Computed values

1. H3PO4-assisted hydrolysis of the Si–N bond in the SiCN cluster model Si(NH2)3-N(CH3)SiH3 in aqueous solution, 3 further explicit waters, etchant at 1 mol/L, associative path: PBE0-D3(BJ)/SMD//B3LYP-D4 (remark: this method missed its lab check) ΔG(separated reactants → reactant complex) at 25 °C -34.0 kJ mol⁻¹, Gibbs energy change from the separated reactants to the first intermediate (adduct) at 25 °C -34.3 kJ mol⁻¹, TS2 free energy vs. free reactants (2 H transfers, 25 °C) -27.5 kJ mol⁻¹, relative free energy at 25 °C of the adduct formed as the second intermediate, with the sum of the isolated reactants set to zero -74.5 kJ mol⁻¹, Gibbs energy ΔG of transition state 3 (involving 2 hydrogen transfers) at 25 °C referenced to the reactants at infinite separation -42.2 kJ mol⁻¹, Gibbs energy of the third reaction intermediate (adduct) minus the summed Gibbs energies of the individual reactants at 25 °C -44.3 kJ mol⁻¹
2. AlN etching in water (cluster Al(OH)2(H2O)-NHAl(OH)2(H2O), Al-N bond broken by 2 HF), 3 further explicit waters, etchant at 1 mol/L, its parts already together, a path on which the metal first binds the new group: PBE0-D3(BJ)/SMD//B3LYP-D4 (remark: this method missed its lab check; includes the metal's uptake of water; the metal may hold too few waters; forms with a further bridge, which can be much lower, were left out) ΔG(separated reactants → reactant complex) at 25 °C -25.1 kJ mol⁻¹, Gibbs free energy of the first transition state (Al-F bond formation and H transfer) relative to the separated reactants at 25 °C 4.3 kJ mol⁻¹, Gibbs free energy at 25 °C of intermediate Int1 (after the metal binds a new ligand other than water, before bond cleavage) referenced to the infinitely separated reactants -53.9 kJ mol⁻¹, G_rel(TS2) at 25 °C (Al–F bond making, isolated reactants = 0) -18.2 kJ mol⁻¹, relative Gibbs energy ΔG of INT2 (bond uncleaved, incoming non-water group bound to the metal, 25 °C, separated reactants as zero) -84.6 kJ mol⁻¹, Gibbs free energy of the product complex relative to the separated reactants at 25 °C -117.5 kJ mol⁻¹
3. hydrolytic cleavage by H3O⁺(aq) of the Si–N bond in Si(OSiH3)2(OH)-NHSiH3 (a molecular model of SiO_xN_y), 3 further explicit waters, etchant at 1 mol/L, associative path: ωB97M-V/C-PCM//B3LYP-D4 (remark: this method missed its lab check) ΔG(separated reactants → reactant complex) at 25 °C 26.6 kJ mol⁻¹, free energy of the Si–O bond-forming transition state TS1 relative to the isolated reactants at 25 °C 43.8 kJ mol⁻¹, free energy of the adduct intermediate relative to the isolated reactants at 25 °C 28.4 kJ mol⁻¹, Gibbs free energy of TS2 (Si–N bond cleavage with H transfer) relative to the separated reactants at 25 °C 43.3 kJ mol⁻¹, Gibbs free energy of the product complex relative to the separated reactants at 25 °C -34.1 kJ mol⁻¹
4. the aqueous cleavage of the Si-O bond of SiF3-OSi(OSiH3)3 (a cluster model of SiO2) by water, 3 further explicit waters, in pure water, associative path: r²SCAN-D4/SMD//B3LYP-D4 (remark: this method missed its lab check) ΔG(separated reactants → reactant complex) at 25 °C 9.0 kJ mol⁻¹, free energy of the Si–O bond-forming transition state TS1 relative to the isolated reactants at 25 °C 21.3 kJ mol⁻¹, Gibbs energy change from the separated reactants to the first intermediate (adduct) at 25 °C -3.2 kJ mol⁻¹, relative Gibbs energy of TS2 (hydrogen transfer, 25 °C, separated reactants as zero) 0.4 kJ mol⁻¹, relative free energy at 25 °C of the adduct formed as the second intermediate, with the sum of the isolated reactants set to zero -10.9 kJ mol⁻¹, ΔG(TS3, H transfer) vs. separated reactants at 25 °C 10.0 kJ mol⁻¹
5. acid hydrolysis of the Si–N bond in the silicon nitride cluster model Si(OH)3-NH2 by H3O⁺ in aqueous solution, 2 further explicit waters, etchant at 1 mol/L, associative path: r²SCAN-D4/SMD//B3LYP-D4 (remark: this method missed its lab check) ΔG(separated reactants → reactant complex) at 25 °C -23.8 kJ mol⁻¹, free energy of the Si–O bond-forming transition state TS1 relative to the isolated reactants at 25 °C -14.8 kJ mol⁻¹, free energy of the adduct intermediate relative to the isolated reactants at 25 °C -27.4 kJ mol⁻¹, free energy of the second transition state (Si–N bond breaking and 4 hydrogen transfers) with respect to the isolated reactants at 25 °C -0.7 kJ mol⁻¹, Gibbs free energy of the product complex relative to the separated reactants at 25 °C -86.5 kJ mol⁻¹
6. Si–O bond cleavage in Si(OH)3-OGe(OH)3 (a cluster model of SiGe oxide) by aqueous HF2⁻, 3 further explicit waters, etchant at 1 mol/L, associative path: r²SCAN-D4/SMD//B3LYP-D4 (remark: this method missed its lab check) ΔG(separated reactants → reactant complex) at 25 °C -13.4 kJ mol⁻¹, Gibbs free energy of the first transition state (Si-F bond formation and H transfer) relative to the separated reactants at 25 °C 31.1 kJ mol⁻¹, Gibbs energy change from the separated reactants to the first intermediate (adduct) at 25 °C 6.9 kJ mol⁻¹, relative Gibbs energy of TS2 (hydrogen transfer, 25 °C, separated reactants as zero) 14.3 kJ mol⁻¹, relative free energy at 25 °C of the adduct formed as the second intermediate, with the sum of the isolated reactants set to zero 17.4 kJ mol⁻¹, free energy at 25 °C of the third activated complex (cleavage of the Si-O bond) with the separated reactants taken as zero 19.5 kJ mol⁻¹
7. wet-etch step in which aqueous HF2⁻ breaks the Si-H bond of SiGeSn (modeled as the cluster Si(SiH3)(SnH3)(OH)-H), 3 further explicit waters, etchant at 1 mol/L, direct path with no adduct: ωB97M-V/C-PCM//B3LYP-D4 (remark: this method missed its lab check) ΔG(separated reactants → reactant complex) at 25 °C 22.3 kJ mol⁻¹, Gibbs energy of the activated complex minus that of the isolated reactants at 25 °C (Si–F formation and Si–H rupture with 3-fold hydrogen transfer) 122.1 kJ mol⁻¹, Gibbs free energy of the product complex relative to the separated reactants at 25 °C -56.8 kJ mol⁻¹
8. aqueous cleavage of the Sb-O bond of Sb(OH)2-OSb(OH)2 (a cluster model of the native oxide of a III-V compound of Sb) by water, 3 further explicit waters, in pure water, associative path: ωB97M-V/SMD//B3LYP-D4 (remark: this method missed its lab check) ΔG(separated reactants → reactant complex) at 25 °C 15.6 kJ mol⁻¹, free energy of the Sb–O bond-forming transition state TS1 relative to the isolated reactants at 25 °C 20.5 kJ mol⁻¹, Gibbs energy change from the separated reactants to the first intermediate (adduct) at 25 °C 15.7 kJ mol⁻¹, relative free energy at 25 °C of the adduct formed as the second intermediate, with the sum of the isolated reactants set to zero 68.8 kJ mol⁻¹, Gibbs energy ΔG of transition state 3 (involving 2 hydrogen transfers) at 25 °C referenced to the reactants at infinite separation 78.4 kJ mol⁻¹, Gibbs energy of the third reaction intermediate (adduct) minus the summed Gibbs energies of the individual reactants at 25 °C 24.0 kJ mol⁻¹
9. the aqueous oxidation of the Si-Si bond of SiH2(SiH3)-SiH3 (a cluster model of silicon) by ClO⁻, 3 further explicit waters, etchant at 1 mol/L, multistep oxidation: r²SCAN-D4/SMD//B3LYP-D4 (remark: this method missed its lab check) ΔG(separated reactants → reactant complex) at 25 °C 39.8 kJ mol⁻¹, free energy of the Si–O bond-forming transition state TS1 relative to the isolated reactants at 25 °C 52.8 kJ mol⁻¹, free energy of the adduct intermediate relative to the isolated reactants at 25 °C 42.2 kJ mol⁻¹, Gibbs energy of the second transition state relative to the separated reactants (Si-O forms, Si-Si breaks and O-Cl breaks, 25 °C) 36.6 kJ/mol, Gibbs free energy of the product complex relative to the separated reactants at 25 °C -427.0 kJ mol⁻¹
10. aqueous oxidation of the Si-Si bond of SiH2(OH)-Si(SiH3)(GeH3)2 (a cluster model of SiGe) by HO2⁻, 3 further explicit waters, etchant at 1 mol/L, multistep oxidation: r²SCAN-D4/SMD//B3LYP-D4 (remark: this method missed its lab check) ΔG(separated reactants → reactant complex) at 25 °C -12.7 kJ mol⁻¹, free energy of the Si–O bond-forming transition state TS1 relative to the isolated reactants at 25 °C 20.2 kJ mol⁻¹, free energy of the adduct intermediate relative to the isolated reactants at 25 °C 0.3 kJ mol⁻¹, Gibbs free energy of TS2 (Si–O formation, Si–Si and O–O cleavage, H transfer) relative to the separated reactants at 25 °C -13.8 kJ mol⁻¹, Gibbs free energy of the product complex relative to the separated reactants at 25 °C -503.7 kJ mol⁻¹
11. H2O2 oxidation of the Si–H bond of the Si model cluster Si(SiH3)2F–H in water, 3 further explicit waters, etchant at 1 mol/L, multistep oxidation: ωB97M-V/C-PCM//B3LYP-D4 (remark: this method missed its lab check) ΔG(separated reactants → reactant complex) at 25 °C 22.0 kJ mol⁻¹, free energy of the adduct intermediate relative to the isolated reactants at 25 °C 51.3 kJ mol⁻¹, Gibbs free energy of TS2 (H–O bond formation, Si–H and O–O bond cleavage) relative to the separated reactants at 25 °C 108.5 kJ mol⁻¹, Gibbs free energy of the product complex relative to the separated reactants at 25 °C -414.7 kJ mol⁻¹
12. the aqueous cleavage of the B-O bond of B(OH)2-OSi(OH)3 (a cluster model of borosilicate glass) by HF with acetic acid, 3 further explicit waters, etchant at 1 mol/L, its parts already together, associative path: PBE0-D3(BJ)/SMD//B3LYP-D4 (remark: this method missed its lab check) ΔG(separated reactants → reactant complex) at 25 °C 8.8 kJ mol⁻¹, free energy of the B–F bond-forming transition state TS1 relative to the isolated reactants at 25 °C 40.6 kJ mol⁻¹, Gibbs energy change from the separated reactants to the first intermediate (adduct) at 25 °C 19.9 kJ mol⁻¹, relative free energy at 25 °C of the adduct formed as the second intermediate, with the sum of the isolated reactants set to zero 5.1 kJ mol⁻¹, Gibbs energy ΔG of transition state 3 (involving 2 hydrogen transfers) at 25 °C referenced to the reactants at infinite separation 18.2 kJ mol⁻¹, Gibbs energy of the third reaction intermediate (adduct) minus the summed Gibbs energies of the individual reactants at 25 °C 24.5 kJ mol⁻¹
13. water attack on cluster-modeled SiO2 (Si(OSiH3)2F-OSiH3) with Si-O bond rupture in aqueous solution, 3 further explicit waters, in pure water, associative path: ωB97M-V/C-PCM//B3LYP-D4 (remark: this method missed its lab check) ΔG(separated reactants → reactant complex) at 25 °C 25.4 kJ mol⁻¹, free energy of the Si–O bond-forming transition state TS1 relative to the isolated reactants at 25 °C 48.7 kJ mol⁻¹, Gibbs energy change from the separated reactants to the first intermediate (adduct) at 25 °C 43.8 kJ mol⁻¹, TS2 free energy vs. free reactants (2 H transfers, 25 °C) 77.3 kJ mol⁻¹, relative free energy at 25 °C of the adduct formed as the second intermediate, with the sum of the isolated reactants set to zero 71.4 kJ mol⁻¹, Gibbs energy of the third reaction intermediate (adduct) minus the summed Gibbs energies of the individual reactants at 25 °C 55.5 kJ mol⁻¹
14. Si–N bond cleavage by aqueous NH2O⁻ in the silicon nitride cluster model Si(NHSiH3)2(OH)-NHSiH3, 3 further explicit waters, etchant at 1 mol/L, associative path: ωB97M-V/C-PCM//B3LYP-D4 (remark: this method missed its lab check) ΔG(separated reactants → reactant complex) at 25 °C -24.5 kJ mol⁻¹, free energy of the Si–O bond-forming transition state TS1 relative to the isolated reactants at 25 °C 24.6 kJ mol⁻¹, Gibbs energy change from the separated reactants to the first intermediate (adduct) at 25 °C 6.6 kJ mol⁻¹, relative Gibbs energy of TS2 (hydrogen transfer, 25 °C, separated reactants as zero) 25.2 kJ mol⁻¹, relative free energy at 25 °C of the adduct formed as the second intermediate, with the sum of the isolated reactants set to zero 25.8 kJ mol⁻¹, free energy at 25 °C of the third activated complex (cleavage of the Si-N bond) with the separated reactants taken as zero 29.8 kJ mol⁻¹
15. aqueous cleavage of the Si-H bond of Si(SiH3)(PH2)(OH)-H (a cluster model of silicon with phosphorus) by F⁻, 3 further explicit waters, etchant at 1 mol/L, associative path: r²SCAN-D4/SMD//B3LYP-D4 (remark: this method missed its lab check) ΔG(separated reactants → reactant complex) at 25 °C 12.5 kJ mol⁻¹, free energy of the Si–F bond-forming transition state TS1 relative to the isolated reactants at 25 °C 38.3 kJ mol⁻¹, Gibbs energy change from the separated reactants to the first intermediate (adduct) at 25 °C 22.5 kJ mol⁻¹, relative Gibbs energy ΔG of INT2 (bond cleaved, incoming group bound to the central atom, 25 °C, separated reactants as zero) 67.1 kJ mol⁻¹, Gibbs energy ΔG of transition state 3 (involving 2 hydrogen transfers) at 25 °C referenced to the reactants at infinite separation 59.4 kJ mol⁻¹, Gibbs free energy of the product complex relative to the separated reactants at 25 °C -58.3 kJ mol⁻¹
16. aqueous cleavage of the Si-O bond of Si(C3H7)(OH)2-OSiH3 (a cluster model of a low-k film or a silane's monolayer) by HF, 3 further explicit waters, etchant at 1 mol/L, associative path: ωB97M-V/C-PCM//B3LYP-D4 (remark: this method missed its lab check) ΔG(separated reactants → reactant complex) at 25 °C 24.1 kJ mol⁻¹, Gibbs free energy of the first transition state (Si-F bond formation and H transfer) relative to the separated reactants at 25 °C 74.1 kJ mol⁻¹, Gibbs energy change from the separated reactants to the first intermediate (adduct) at 25 °C 66.5 kJ mol⁻¹, relative free energy at 25 °C of the adduct formed as the second intermediate, with the sum of the isolated reactants set to zero 44.3 kJ mol⁻¹, Gibbs free energy of the product complex relative to the separated reactants at 25 °C 10.8 kJ mol⁻¹
17. aqueous cleavage of the Si-O bond of Si(CH2Cl)(OH)2-OSiH3 (a cluster model of a low-k film or a silane's monolayer) by H3PO4, 3 further explicit waters, etchant at 1 mol/L, associative path: ωB97M-V/SMD//B3LYP-D4 (remark: this method missed its lab check) ΔG(separated reactants → reactant complex) at 25 °C 20.5 kJ mol⁻¹, free energy of the Si–O bond-forming transition state TS1 relative to the isolated reactants at 25 °C 56.9 kJ mol⁻¹, free energy of the adduct intermediate relative to the isolated reactants at 25 °C 53.0 kJ mol⁻¹, Gibbs free energy of TS2 (Si–O bond cleavage with H transfer) relative to the separated reactants at 25 °C 82.0 kJ mol⁻¹, Gibbs free energy of the product complex relative to the separated reactants at 25 °C 28.2 kJ mol⁻¹
18. aqueous oxidation of the Si-Si bond of Si(SiH3)(SnH3)(OH)-SiH3 (a cluster model of SiGeSn) by HO2⁻, 3 further explicit waters, etchant at 1 mol/L, multistep oxidation: ωB97M-V/C-PCM//B3LYP-D4 (remark: this method missed its lab check) ΔG(separated reactants → reactant complex) at 25 °C -21.1 kJ mol⁻¹, free energy of the Si–O bond-forming transition state TS1 relative to the isolated reactants at 25 °C 29.4 kJ mol⁻¹, free energy ΔG_int at 25 °C of the reaction intermediate prior to bond scission relative to the free reactants 2.0 kJ mol⁻¹, Gibbs free energy change from the free reactants to the second transition state (Si–O bond forms as the Si–Si and O–O bonds break, with 3 hydrogen transfers) at 25 °C 26.1 kJ mol⁻¹, Gibbs free energy of the product complex relative to the separated reactants at 25 °C -535.4 kJ mol⁻¹
19. the aqueous cleavage of the In-O bond of In(OH)2(H2O)-OSn(OH)3 (a cluster model of an oxide of In, Ga, Zn or Sn, such as IGZO or ITO) by H2O2 (keeping its O-O bond), 3 further explicit waters, etchant at 1 mol/L, a path on which the metal first binds the new group: r²SCAN-D4/SMD//B3LYP-D4 (remark: this method missed its lab check; includes the metal's uptake of water; the metal may hold too few waters; forms with a further bridge, which can be much lower, were left out) ΔG(separated reactants → reactant complex) at 25 °C -76.3 kJ mol⁻¹, free energy of the In–O bond-forming transition state TS1 relative to the isolated reactants at 25 °C -69.3 kJ mol⁻¹, Gibbs free energy at 25 °C of intermediate Int1 (after the metal binds a new ligand other than water, before bond cleavage) referenced to the infinitely separated reactants -85.1 kJ mol⁻¹, TS2 free energy vs. free reactants (2 H transfers, 25 °C) -86.1 kJ mol⁻¹, relative Gibbs energy ΔG of INT2 (bond uncleaved, incoming non-water group bound to the metal, 25 °C, separated reactants as zero) -88.5 kJ mol⁻¹, free energy at 25 °C of the third activated complex (cleavage of the In-O bond) with the separated reactants taken as zero -53.4 kJ mol⁻¹
20. Si–Si oxidation reaction between the HO2⁻ anion and the Si(SiH3)2F–SiH3 molecular cluster model of silicon in water, 3 further explicit waters, etchant at 1 mol/L, multistep oxidation: ωB97M-V/C-PCM//B3LYP-D4 (remark: this method missed its lab check) ΔG(separated reactants → reactant complex) at 25 °C 19.1 kJ mol⁻¹, Gibbs energy change from the separated reactants to the first intermediate (adduct) at 25 °C 11.0 kJ mol⁻¹, Gibbs energy of the second transition state relative to the separated reactants (Si-O forms and Si-O breaks, 25 °C) 12.7 kJ/mol, Gibbs energy of the second intermediate relative to the separated reactants (with the bond whole, 25 °C) -1.4 kJ/mol, Gibbs energy of the third transition state relative to the separated reactants (Si-O forms and Si-O breaks, 25 °C) 10.0 kJ/mol, Gibbs energy of the third reaction intermediate (adduct) minus the summed Gibbs energies of the individual reactants at 25 °C -36.2 kJ mol⁻¹
21. the aqueous cleavage of the Al-O bond of Al(OH)2(H2O)-OAl(OH)2(H2O) (a cluster model of Al2O3) by OH⁻, 3 further explicit waters, etchant at 1 mol/L, hydrolysis: ωB97M-V/C-PCM//B3LYP-D4 (remark: this method missed its lab check; includes the metal's uptake of water; the metal may hold too few waters; forms with a further bridge, which can be much lower, were left out) ΔG(separated reactants → reactant complex) at 25 °C -81.8 kJ mol⁻¹, ΔG‡ (Al–O cleavage, 25 °C, vs. separated reactants) -54.9 kJ mol⁻¹, Gibbs free energy of the product complex relative to the separated reactants at 25 °C -65.8 kJ mol⁻¹
22. the aqueous cleavage of the Ga-As bond of Ga(OH)2(H2O)-AsH2 (a cluster model of GaAs) by H3PO4, 3 further explicit waters, etchant at 1 mol/L, a path on which the metal first binds the new group: ωB97M-V/C-PCM//B3LYP-D4 (remark: this method missed its lab check; includes the metal's uptake of water; the metal may hold too few waters) ΔG(separated reactants → reactant complex) at 25 °C -17.9 kJ mol⁻¹, free energy of the Ga–O bond-forming transition state TS1 relative to the isolated reactants at 25 °C 9.2 kJ mol⁻¹, Gibbs free energy at 25 °C of intermediate Int1 (after the metal binds a new ligand other than water, before bond cleavage) referenced to the infinitely separated reactants -45.7 kJ mol⁻¹, TS2 free energy vs. free reactants (2 H transfers, 25 °C) 36.2 kJ mol⁻¹, relative Gibbs energy ΔG of INT2 (bond uncleaved, incoming non-water group bound to the metal, 25 °C, separated reactants as zero) 33.6 kJ mol⁻¹, Gibbs free energy of the product complex relative to the separated reactants at 25 °C -22.1 kJ mol⁻¹
23. aqueous oxidation of the Si-C bond of Si(OH)3-CH2SiH3 (a cluster model of SiC or SiCO) by peracetic acid, 3 further explicit waters, etchant at 1 mol/L, multistep oxidation: ωB97M-V/C-PCM//B3LYP-D4 (remark: this method missed its lab check) ΔG(separated reactants → reactant complex) at 25 °C 22.3 kJ mol⁻¹, Gibbs free energy of the first transition state (Si-O bond formation and H transfer) relative to the separated reactants at 25 °C 115.6 kJ mol⁻¹, free energy of the adduct intermediate relative to the isolated reactants at 25 °C 57.5 kJ mol⁻¹, Gibbs free energy of the product complex relative to the separated reactants at 25 °C -296.2 kJ mol⁻¹
24. aqueous cleavage of the Si-Si bond of Si(OH)3-SiH2BH3⁻ (a cluster model of boron-doped silicon) by HF, 3 further explicit waters, etchant at 1 mol/L, associative path: DLPNO-CCSD(T)/CBS//B3LYP-D4 plus ωB97M-V/SMD solvation (remark: this method missed its lab check) ΔG(separated reactants → reactant complex) at 25 °C 20.3 kJ mol⁻¹, free energy of the Si–F bond-forming transition state TS1 relative to the isolated reactants at 25 °C 102.8 kJ mol⁻¹, free energy of the adduct intermediate relative to the isolated reactants at 25 °C 73.2 kJ mol⁻¹, Gibbs free energy change from the separate reactants to transition state 2 (Si–Si bond rupture with 2 H transfers) at 25 °C 180.0 kJ mol⁻¹, Gibbs free energy of the product complex relative to the separated reactants at 25 °C -122.4 kJ mol⁻¹
25. water attack facilitated by H3PO4(aq) on the SiN_x model cluster Si(NHSiH3)2(NH2)-NH2 with rupture of the Si–N bond, 3 further explicit waters, etchant at 1 mol/L, associative path: LC-ωPBE-D3(BJ)/SMD//B3LYP-D4 (remark: this method missed its lab check) ΔG(separated reactants → reactant complex) at 25 °C -7.6 kJ mol⁻¹, free energy of the Si–O bond-forming transition state TS1 relative to the isolated reactants at 25 °C 11.2 kJ mol⁻¹, Gibbs energy change from the separated reactants to the first intermediate (adduct) at 25 °C -37.2 kJ mol⁻¹, TS2 free energy vs. free reactants (2 H transfers, 25 °C) -24.6 kJ mol⁻¹, relative free energy at 25 °C of the adduct formed as the second intermediate, with the sum of the isolated reactants set to zero -61.1 kJ mol⁻¹, ΔG(TS3, Si–O formation) vs. separated reactants at 25 °C -26.2 kJ mol⁻¹
26. the aqueous cleavage of the Si-Ge bond of SiH2(OH)-Ge(SiH3)3 (a cluster model of SiGe) by F⁻, 3 further explicit waters, etchant at 1 mol/L, associative path: r²SCAN-D4/SMD//B3LYP-D4 (remark: this method missed its lab check) ΔG(separated reactants → reactant complex) at 25 °C 11.2 kJ mol⁻¹, free energy of the Si–F bond-forming transition state TS1 relative to the isolated reactants at 25 °C 34.6 kJ mol⁻¹, Gibbs energy change from the separated reactants to the first intermediate (adduct) at 25 °C 12.9 kJ mol⁻¹, ΔG‡(TS2) with respect to the separated reactants for Si–Ge bond scission at 25 °C 42.0 kJ mol⁻¹, relative Gibbs energy ΔG of INT2 (bond cleaved, incoming group bound to the central atom, 25 °C, separated reactants as zero) -9.6 kJ mol⁻¹, ΔG(TS3, H transfer) vs. separated reactants at 25 °C 0.1 kJ mol⁻¹
27. aqueous-phase scission of the tin–oxygen bond in Sn(OH)3-OSn(OH)3 (a molecular model for SnO2) by the F⁻ ion, 4 further explicit waters, etchant at 1 mol/L, a path on which the metal first binds the new group: ωB97M-V/C-PCM//B3LYP-D4 (remark: this method missed its lab check; includes the metal's uptake of water; the metal may hold too few waters; forms with a further bridge, which can be much lower, were left out) ΔG(separated reactants → reactant complex) at 25 °C -106.1 kJ mol⁻¹, ΔG‡(TS1) relative to separated reactants (Sn–F formation + 2 H transfers, 25 °C) -55.4 kJ mol⁻¹, Gibbs free energy at 25 °C of intermediate Int1 (after the metal binds a new ligand other than water, before bond cleavage) referenced to the infinitely separated reactants -83.7 kJ mol⁻¹, TS2 free energy vs. free reactants (2 H transfers, 25 °C) -79.8 kJ mol⁻¹, relative Gibbs energy ΔG of INT2 (bond uncleaved, incoming non-water group bound to the metal, 25 °C, separated reactants as zero) -128.4 kJ mol⁻¹, free energy at 25 °C of the third activated complex (cleavage of the Sn-O bond) with the separated reactants taken as zero -81.2 kJ mol⁻¹
28. water attack facilitated by H3PO4(aq) on the SiN_x model cluster Si(NH2)3-NHSiF3 with rupture of the Si–N bond, 3 further explicit waters, etchant at 1 mol/L, associative path: LC-ωPBE-D3(BJ)/SMD//B3LYP-D4 (remark: this method missed its lab check) ΔG(separated reactants → reactant complex) at 25 °C -5.2 kJ mol⁻¹, free energy of the Si–O bond-forming transition state TS1 relative to the isolated reactants at 25 °C 9.1 kJ mol⁻¹, Gibbs energy change from the separated reactants to the first intermediate (adduct) at 25 °C -12.7 kJ mol⁻¹, relative free energy at 25 °C of the adduct formed as the second intermediate, with the sum of the isolated reactants set to zero -15.7 kJ mol⁻¹, Gibbs energy of the third reaction intermediate (adduct) minus the summed Gibbs energies of the individual reactants at 25 °C -53.5 kJ mol⁻¹, G(INT4, adduct) − G(separated reactants) at 25 °C -9.3 kJ mol⁻¹
29. aqueous-phase OH⁻ attack cleaving the Ge–N linkage of the Ge(OH)3-NHGe(OH)3 cluster representing an oxidized germanium nitride surface, 3 further explicit waters, etchant at 1 mol/L, associative path: LC-ωPBE-D3(BJ)/SMD//B3LYP-D4 (remark: this method missed its lab check) ΔG(separated reactants → reactant complex) at 25 °C -6.0 kJ mol⁻¹, Gibbs free energy of the first transition state (Ge-O bond formation and H transfer) relative to the separated reactants at 25 °C 14.2 kJ mol⁻¹, Gibbs energy change from the separated reactants to the first intermediate (adduct) at 25 °C -6.7 kJ mol⁻¹, relative Gibbs energy of TS2 (hydrogen transfer, 25 °C, separated reactants as zero) 18.0 kJ mol⁻¹, relative free energy at 25 °C of the adduct formed as the second intermediate, with the sum of the isolated reactants set to zero -5.6 kJ mol⁻¹, ΔG(TS3, H transfer) vs. separated reactants at 25 °C 5.2 kJ mol⁻¹
30. Ge-H oxidation of Ge(GeH3)F2-H (Ge cluster model) by CH3COOOH(aq), 3 further explicit waters, etchant at 1 mol/L, one-step oxidation: ωB97M-V/SMD//B3LYP-D4 (remark: this method missed its lab check) ΔG(separated reactants → reactant complex) at 25 °C 23.3 kJ mol⁻¹, Gibbs free energy of the product complex relative to the separated reactants at 25 °C -368.3 kJ mol⁻¹
31. aqueous cleavage of the Si-Si bond of Si(SiH3)(NH2)(OH)-SiH3 (a cluster model of silicon with nitrogen) by OH⁻, 3 further explicit waters, etchant at 1 mol/L, associative path: DLPNO-CCSD(T)/CBS//B3LYP-D4 plus ωB97M-V/SMD solvation (remark: this method missed its lab check) ΔG(separated reactants → reactant complex) at 25 °C -10.5 kJ mol⁻¹, free energy of the Si–O bond-forming transition state TS1 relative to the isolated reactants at 25 °C 44.6 kJ mol⁻¹, Gibbs energy change from the separated reactants to the first intermediate (adduct) at 25 °C 14.3 kJ mol⁻¹, Gibbs free energy ΔG at 25 °C of the second transition state, in which the Si–Si bond breaks, referenced to infinitely separated reactants 19.1 kJ mol⁻¹, relative Gibbs energy ΔG of INT2 (bond cleaved, incoming group bound to the central atom, 25 °C, separated reactants as zero) -11.0 kJ mol⁻¹, ΔG(TS3, H transfer) vs. separated reactants at 25 °C -2.3 kJ mol⁻¹
32. the aqueous cleavage of the Si-N bond of SiF3-N(SiH3)2 (a cluster model of silicon nitride) by water (helped by H2PO4⁻), 3 further explicit waters, etchant at 1 mol/L, associative path: ωB97M-V/SMD//B3LYP-D4 (remark: this method missed its lab check) ΔG(separated reactants → reactant complex) at 25 °C 27.3 kJ mol⁻¹, Gibbs free energy of the first transition state (Si-O bond formation and H transfer) relative to the separated reactants at 25 °C 33.6 kJ mol⁻¹, Gibbs energy change from the separated reactants to the first intermediate (adduct) at 25 °C -20.1 kJ mol⁻¹, G_rel(TS2) at 25 °C (Si–O bond making, isolated reactants = 0) 6.3 kJ mol⁻¹, relative free energy at 25 °C of the adduct formed as the second intermediate, with the sum of the isolated reactants set to zero -11.6 kJ mol⁻¹, ΔG‡ for Si-O cleavage with H transfer via TS3 measured from the separated reactants at 25 °C 21.5 kJ mol⁻¹